Calculated properties

crystal  space group  case  functional  remark  result
Ti2ZrMoSeS7  Cm, monoclinic  -  DFT-HSE06  doubtful: it includes the strain energy of another functional's geometry  E_f -1.3 eV/atom
In2PAs  Cm  neutral As vacancy (site 3 of 4), 32-atom cell, from the pure elements  N12  doubtful: it includes the strain energy of another functional's geometry  formation energy 2.7 eV
Sc4AuSe3  P2/c, monoclinic  (010)-oriented surface, 7.7 Å film  DFT-r2SCAN  -  E_vac − EF 3.5 eV
RbCaCl3  R3c, rhombohedral  (11-20)-oriented surface, 3.8 Å film  DFT-r2SCAN  -  surface energy per unit area 0.3 J/m²
AgSbS  Pnma, orthorhombic  -  DFT-r2SCAN  -  V/N 27 Å³/atom
Ag3CuAl3  I4mm  Pb substituting for Ag (next to 4 Ag, 5 Al and 4 Cu), 1 in 15  DFT-HSE06  -  substitution energy E_sub 1.5 eV
Mg2RhIn3  Pmma, orthorhombic  neutral vacant indium site (Va_In) (8-fold site), 24-atom cell, from the pure elements  DFT-HSE06  doubtful: it includes the strain energy of another functional's geometry  formation energy 2.0 eV
InVO4-V  -  zinc-for-vanadium substitution (Zn_V), 1 in 4  HISS  -  theoretical energy gap between occupied and unoccupied states 0.955 eV; cell spin magnetic moment 3 μB; largest local spin magnetic moment μ_spin 0.883 μB
W5Ag2  C2/m, monoclinic  -  HSE12s  -  density of states within about 0.2 eV of the Fermi energy 0.413 states/eV per atom
GdCoSi3  I4mm  (100) surface, 8.1 Å film  DFT-HSE06  -  net magnetic moment μ 1.5 μB per atom
ordered Sn0.5Ge2.5C  P1, triclinic  -  DFT (LDA)  -  density of states within about 0.4 eV of the Fermi energy 0.064 states/eV per atom
Pt5Cu  C2/m  -  r2SCAN+SOC  doubtful: it includes the strain energy of another functional's geometry  E_f -0.1 eV/atom
CaNiAsN  P4/nmm, tetragonal  (100)-oriented surface, 7.3 Å film  r2SCAN+rVV10  -  density of states within about 0.2 eV of the Fermi energy 0.487 states/eV per atom
Zr2PdAu  P4/mmm, tetragonal  mercury-for-gold substitution (Hg_Au), 1 in 8  r2SCAN+SOC  -  substitution energy E_sub 0.6 eV
MgSiO3 post-perovskite  Cmcm, orthorhombic  (110)-oriented surface, 5.2 Å film  DFT-HSE06  -  mean nearest-neighbour distance 1.750 Å; separation of the film's two opposite outermost atomic planes 4.282 Å; minimum nearest-neighbour distance 1.644 Å
ordered Ga6Te0.5Se2.5S2  P2/m, monoclinic  -  DFT-PBEsol  -  density of states within about 0.4 eV of the Fermi energy 0.323 states/eV per atom; ΔE_mix vs. R-3m Ga6Se3S2 and R-3m Ga6Te3S2 3.366 meV per atom
TaPdTe2  P2_1/c, monoclinic  nanosheet, 2 layers  r2SCAN+D3(BJ)  doubtful  density of states within about 0.2 eV of the Fermi energy 0.405 states/eV per atom
Ba2SnBiO6  Fm-3m, cubic  -  DFT-r2SCAN  -  cell length a 8.524 Å; density ρ 7.490 g/cc; mean nearest-neighbour distance 2.268 Å; average nearest-neighbor distance around Ba (CN = 12) 3.014 Å
VFePt2  Pmmn, orthorhombic  -  DFT-r2SCAN  doubtful  net magnetic moment μ 0.4 μB per atom
Sc4Cu2GaAl  R-3m  Zn substituting for Al, 1 in 4  DFT-r2SCAN  -  cell length a 4.670 Å; cell length c 23.00 Å; average distance from the dopant site to its 14 nearest neighbors 3.027 Å; change in average atomic volume -0.459 %
La8AuZn2  C2/m, monoclinic  (010)-oriented surface, 7.8 Å film  DFT-PBEsol  -  E_vac − EF 3.1 eV
Co2Pd2Ni3  R3m, rhombohedral  (11-20)-oriented surface, 6.4 Å film  DFT-r2SCAN  -  net magnetic moment μ 1.0 μB per atom
ordered PbSnTe1.5S0.5  P4/mmm, tetragonal  -  DFT-r2SCAN  -  E_f -0.3 eV/atom
LuB2C  Pbam, orthorhombic  -  vdW-DF-C09  doubtful: it includes the strain energy of another functional's geometry  E_f -0.6 eV/atom
Ta4MoCr  P4/mmm, tetragonal  -  OFR2  -  density of states within about 0.4 eV of the Fermi energy 1.043 states/eV per atom
CsBi2F7  -  film with its surfaces parallel to the (100) planes, about 7 Å thick (on the ordered crystal's own axes), with Cl for the outermost F  HSEsol  -  theoretical band gap 4.6 eV
MgMnPd6  I4mm, tetragonal  -  DFT-HSE06  -  theoretical band gap 0.0 eV
Cu2GeTe3  P1  neutral Ge vacancy (site 1 of 4), 24-atom cell  DFT (LDA)  -  density of states within about 0.4 eV of the Fermi energy 0.452 states/eV per atom
MnPd14Ga  P4/mmm  Zn substituting for Pd (site 2 of 5), 1 in 28  DFT-HSE06  -  density of states within about 0.4 eV of the Fermi energy 0.491 states/eV per atom; spin polarization near the Fermi level -35.67 %; largest local spin magnetic moment μ_spin 4.430 μB
IrNiSi4  R-3m, rhombohedral  antimony-for-silicon substitution (Sb_Si) (4-fold site), 1 in 16  DFT (LDA)  doubtful: it includes the strain energy of another functional's geometry  substitution energy E_sub 1.9 eV
Zr2BTe  P6_3/mmc, hexagonal  neutral vacant zirconium site (Va_Zr), 32-atom cell  r2SCAN+SOC  -  density of states within about 0.4 eV of the Fermi energy 0.454 states/eV per atom
2H-NbTe2  P6_3/mmc, hexagonal  neutral tellurium-on-niobium antisite defect (Te_Nb), 24-atom cell  mBEEF  -  density of states within about 0.4 eV of the Fermi energy 0.587 states/eV per atom